First-principles data

Q: What does r2SCAN-D4//ωB97X-D3(BJ) give for gaseous Ru((CH3)3CNH)F4?
A: The energy of the quartet relative to the doublet is 14.0 kJ/mol.